Calculated properties

Rh2Co2Hg2AlGa (P-4m2) | DFT (PBEsol) | net moment 0.05 μB/atom